Computed values

the gas-phase reaction Ti(N(CH3)2)3Cp → Ti(CH3NCH2)(N(CH3)2)Cp + HN(CH3)2 by optB88-vdW//PBE0-D3(BJ) (remark: not checked against measurements) -> molar reaction enthalpy at 298 K 168.5 kJ/mol
CpH adsorbed on Rh(111) precovered with 7.9 CO per nm², 1.01 nm² cell by RPBE//rev-vdW-DF2 (remark: the same calculation in rev-vdW-DF2 missed its lab check on clean surfaces) -> adsorption energy (negative values indicate binding) 0.45 eV, coverage-induced change in adsorption energy from the clean surface (positive if weaker) 1.25 eV
reaction NbO(OH)2(g) + e⁻ → NbO(OH)(g) + OH⁻(g) by ωB97M-V//ωB97X-D3(BJ) (remark: not checked against measurements) -> reaction threshold energy from thermochemistry at 0 K 3.63 eV
gaseous Rh(C16H27)(C2H4)2 (C16H27 has SMILES Cc1c(C(C)C)c(C(C)C)[c-](C)c1C(C)C), from the crystal with space group P21/c, 4 formula units per primitive cell by rev-vdW-DF2 -> permanent dipole moment 2.17 D, average Rh–C bond length 2.198 angstrom
dissociation step *cyclo[CH(SiI)CHCHCHCH] → *C5H5 + *SiI on TiSi(210) (Si-terminated, axes b < c < a) by rev-vdW-DF2 (remark: not checked against measurements) -> reaction energy with each species adsorbed separately -0.26 eV
Au2Sc [I4/mmm], r2SCAN-relaxed structure by PBEsol -> vF (Fermi-surface average) 6.71 ×10⁵ m/s
pristine RuAl (110) facet, surface Ru atom (bonded to 6 Al and 4 Ru, and to Sn of the adsorbate; level with the adsorbate-free surface's top heavy atom) beside reacted Sn(NMe2)4 (split into C6H18N3Sn (on Al and Ru) and C2H6N (on Al and Ru)), surface concentration Γ = 1.00 nm⁻² by PBEsol ΔSCF on r2SCAN+rVV10 geometries (remark: its lab check passed, but had no case like this; other products may be lower) -> Ru 3d5/2 binding energy shift relative to the substrate peak 0.11 eV
polar dissociation of an isolated ZrCl4(PH3) molecule to ZrCl3(PH3)⁺ and Cl⁻ by electron impact by B2GP-PLYP-D3(BJ)//ωB97X-D3(BJ) (remark: not checked against measurements) -> reaction threshold energy from thermochemistry at 0 K 7.62 eV
CoSi [P213], N on Si's site by LAK + defect scattering theory (remark: not checked against measurements; only the initial slope, as a whole at.% may add far less) -> specific residual resistivity (dilute limit) 901 μΩ cm per at.%
hexagonal boron nitride, Be substituting for B (Be_{B}) by DD-RSH-CAM -> shortest Be–N separation, defect charge +1 1.52 angstrom, magnitude of the Be displacement from its lattice site for defect charge +1 0.36 angstrom, shortest Be–N separation, defect charge 0 1.52 angstrom, magnitude of the Be displacement from its lattice site for defect charge 0 0.06 angstrom, shortest Be–N separation, defect charge -1 1.54 angstrom, magnitude of the Be displacement from its lattice site for defect charge -1 0.00 angstrom
otherwise H-covered Si(001)-2×1, reaction Si2Cl6(g) → SiCl3* + SiCl3* (dissociative adsorption) at the two atoms of one dimer (bare Si and bare Si), 2.36 nm² cell by HSE06-D3(BJ)//r2SCAN+rVV10 (remark: not checked against measurements) -> ΔE_ads before reaction (negative if bound) -0.83 eV, overall reaction energy, from the separated reactants to the product -3.36 eV
rhombohedral YOF [R-3m], B on F's site by r2SCAN with HSE06 band edges -> highest stable defect charge state 4 e
monoclinic (P21/c) HfO2 with Y on 6.25% of the cation sites and compensating vacancies on 1.56% of the O sites, clamped to the polar phase's (001) plane at +3% biaxial strain, in its own lowest orientation, one quasi-random Hf30Y2O63 cell by HSE06 on r2SCAN+rVV10 geometries (remark: not checked against measurements) -> calculated bandgap energy (counting any defect levels) 5.12 eV
TiN(100) (clean surface), H2 adsorbed on a full inhibitor layer of 3-hexyne (bound by hexyne → C6H9* + ½ H2; 2.8 per nm²), A = 1.78 nm² per cell by r2SCAN+rVV10 -> shortest distance from the molecule's H to the surface's Ti 2.21 angstrom, Bader net charge of the adsorbate -0.02 e
In2O3 with an amorphous structure, O atom (bonded to 3 In; 3.62 Å from the defect) at an O vacancy (charge 0; the missing O was bonded to 3 In; nearest metals In at 1.7 Å, In at 2.1 Å, In at 2.3 Å, In at 3.3 Å and In at 4.0 Å) by LAK on r2SCAN geometries (remark: such values missed their lab check; a learned potential made the glass; the structure isn't a minimum in HSE06; it may ionize in a larger cell) -> oxygen-17 quadrupolar coupling C_Q 3.73 MHz
single Ru adatom on freestanding graphene with one C vacancy, lattice expanded 6% in both in-plane directions by HSE06+rVV10 on r2SCAN+rVV10 geometries (remark: the same calculation in r2SCAN+rVV10 missed its lab check) -> E_bind at the most favourable binding site, free-atom reference, positive when bound 9.30 eV, transition-state energy for penetration relative to the free atom -7.88 eV, lowest-energy-site energy with respect to an adatom on the pristine monolayer -7.17 eV, energy at the top of the pass-through path measured from the adatom state on the pristine monolayer -5.74 eV
H-covered Ge(001)-2×1, strained by −3.0% in its plane, reaction H* + H* → H2(g) (recombinative desorption) at neighbouring atoms of two dimers in one row (Ge-H and Ge-H), 2.41 nm² cell by RPBE//r2SCAN+rVV10 (remark: r2SCAN+rVV10 missed its lab check on barriers) -> forward activation energy 1.31 eV, reverse barrier from the adsorbed products -0.01 eV, Ea,overall incl. desorption (largest energy increase from any state to a later one) 1.32 eV
low quartz (silica), B–P complex (B_{Si}–P_{Si}), charge -1, spin 1/2, about C1 symmetry, nucleus: O with 1 P at 1.61 Å and 1 Si at 1.62 Å, 1.61 Å from the atom with the most spin, the higher in isotropic coupling's size of 2 such by r2SCAN on HSE06 geometries (remark: this charge is never the stable one) -> ¹⁷O quadrupolar coupling constant CQ -7.40 MHz, N↑ − N↓ in the atom's Voronoi cell 0.028 electrons
dissociation of adsorbed SiCl3CH3 into adsorbed CH3 and SiCl3 on the Si-terminated NiSi2(111) surface by RPBE//rev-vdW-DF2 (remark: not checked against measurements) -> reaction energy with each species adsorbed separately -0.48 eV
the reaction cyclo[C(C(CH3)2)CHCHC(CH3)(O)CHCH]* + O* → cyclo[C(C(CH2)(CH3))CHCHC(CH3)(O)CHCH]* + OH* on Ru(10-11) by rev-vdW-DF2 -> TS C···H distance (bond cleavage) 1.43 angstrom, H···O distance in the TS geometry (bond making) 1.17 angstrom, transition-state imaginary-mode wavenumber with immobile slab atoms, sign dropped 1147 1/cm, total net Bader charge of the adsorbed species in the TS geometry -1.51 e, ZPE correction to the forward barrier -0.11 eV
m-hafnium oxide, Si substituting for Hf (Si_{Hf}), charge -1, spin 1/2, about C1 symmetry, nucleus: O with 3 Hf at 2.07 to 2.13 Å, 2.76 Å from the atom with the most spin by r2SCAN on HSE06 geometries (remark: in a test radical the isotropic part was over 25% off the all-electron value) -> isotropic part of the ¹⁷O hyperfine tensor -48.8 MHz, axial component of the ¹⁷O hyperfine tensor, (A∥ − A_iso)/2 -4.72 MHz
zinc oxide, Si–vacancy complex (Si_{Zn}–V_{Zn}), charge +1, spin 1/2, about C1 symmetry, nucleus: Zn with 4 O at 1.93 to 2.01 Å, 2.01 Å from the atom with the most spin by r2SCAN on HSE06 geometries -> ⁶⁷Zn quadrupolar coupling constant CQ 11.4 MHz, N↑ − N↓ in the atom's Voronoi cell 0.015 electrons
pseudomorphically strained Cu thin film on an adsorbate-free TiN(100) substrate by r2SCAN+rVV10 -> misfit strain εm of the film, referenced to its own fcc (100) (tensile positive) 18.6 %, in-plane misfit strain with respect to bcc (100) of the same atomic volume (positive in tension) 5.7 %
reaction Ta((CH3)3CN)(N(CH3)2)3* → Ta((CH3)3CN)(N(CH3)2)2* + N(CH3)2* on Si-terminated TaSi2(10-12) by harmonic transition-state theory on RPBE//rev-vdW-DF2 (remark: the reactant is unbound in this method, so this means little) -> log10 of the forward rate constant in s⁻¹ at 200 °C 5.1, log10 of the forward rate constant in s⁻¹ at 300 °C 6.5, log10 of the forward rate constant in s⁻¹ at 400 °C 7.4
gaseous hfac, name: the neutral radical of the hexafluoroacetylacetonato ligand by ωB97M-V without VV10//ωB97X-D3(BJ) -> permanent dipole moment 1.73 D
clean molybdenum (110) surface, reaction AlMe3 → C3H8Al* + H* (by C-H scission; AlMe3 = trimethylaluminium), A = 1.12 nm² per cell by r2SCAN+rVV10 (remark: this method missed its lab check on barriers; a lower path may exist) -> ETS relative to the separated reactants -1.63 eV
SiH3N(C(CH3)(NCH(CH3)2))(CH(CH3)2) adsorbed on Ni/Si-terminated NiSi(111) by rev-vdW-DF2 (remark: this method missed its lab check on binding energies) -> harmonic Gibbs free energy of adsorption at 10 Pa and 200 °C 0.21 eV, harmonic Gibbs free energy of adsorption at 10 Pa and 300 °C 0.52 eV, harmonic Gibbs free energy of adsorption at 10 Pa and 400 °C 0.84 eV
Be-alloyed rock-salt MgO containing 8 Be in place of Mg per 16 formula units, zero-stress geometry in P1, lowest-energy atomic arrangement found, axes chosen so that apc ≤ bpc ≤ cpc by PBEsol (remark: the same calculation in r2SCAN+rVV10 missed its lab check; the rock-salt cell is probably only metastable; the rock-salt cell is far from its ideal form) -> soft-mode frequency along the a axis 201 1/cm, ω_soft (E ∥ b) 134 1/cm, soft-mode wavenumber along c 307 1/cm, soft-mode share of the a-axis lattice permittivity 0.10, soft-mode share of the b-axis lattice permittivity 0.15, proportion of the ionic dielectric response along c arising from the soft phonon 0.12
gaseous Sn(iPr)(NMe2)2, name: bis(dimethylamido)(isopropyl)tin by ωB97M-V without VV10//ωB97X-D3(BJ) -> permanent dipole moment 0.53 D
single H atom on pristine freestanding graphene, TS geometry for crossing the membrane by r2SCAN+rVV10 -> highest harmonic vibrational frequency of the guest (sheet fixed) 1775 1/cm, ω_harm of the guest (2nd highest mode, fixed sheet) 1174 1/cm, harmonic wavenumber of the guest with the sheet held still (3rd highest mode, negative if imaginary) -1599 cm-1
the gas-phase dissociative electron attachment e⁻ + ZrCl(OH)3 → ZrCl(OH)2⁻ + OH by CCSD(T)//ωB97X-D3(BJ) (remark: not checked against measurements) -> reaction threshold energy from thermochemistry at 0 K 4.70 eV
reaction of Ti(N(CH3)2)2Cl2* with AlCl2* to give Ti(N(CH3)2)2Cl* and AlCl3* on Al-terminated γ-TiAl(110) by r2SCAN+rVV10//rev-vdW-DF2 (remark: this method puts whole depositions too far uphill; the slab's lower magnetic state isn't used) -> reaction energy with each species adsorbed separately 0.08 eV